Calculated properties

When rhombohedral InBN₂ (No. 146) (at 10 gigapascals) is calculated with LDA, the calculated E_g is 0.0 eV.